ZrSi$_{2}$ (zirconium disilicide) (space group P2$_{1}$/m); HSE06 hybrid DFT; density of states within about 0.4 eV of the Fermi level 0.233 states/eV per atom
HgSnSe (space group P3m1); r2SCAN meta-GGA (remark: without LO-TO splitting); highest zone-center phonon frequency 154 cm⁻¹
TeO$_{2}$ (tellurium dioxide) (space group Fdd2), [100], [010] shear strain component = +1.5%; r2SCAN meta-GGA; lowest optical phonon at the zone centre (negative if imaginary) 143.0 cm⁻¹
Sc$_{2}$In$_{2}$YN$_{5}$ (space group R3m); r2SCAN meta-GGA; hole mass (harmonic mean over directions) 0.431 m_e
Zr2Pt2GaBi (space group I-42d); mBEEF; theoretical smallest direct gap 1.105 eV
ZnLi$_{3}$ (space group Pm$\bar{3}$m); r2SCAN meta-GGA (remark: without LO-TO splitting); highest zone-center phonon frequency 409 cm⁻¹
Sc$_{3}$IrGa$_{2}$AlGe$_{2}$ (space group Amm2); DFT (PBEsol); resistivity at 300 K 37.5 μΩ cm
W$_{3}$Mn (space group Fm$\bar{3}$m); r2SCAN meta-GGA; volume 15.1 Å³ per atom